Calculated properties

[WC] InGa2Sb3 in Pmm2: computed bandgap energy = 0.00 eV
[HSE06] Ga3As2Sb in P3m1: computed bandgap energy = 0.30 eV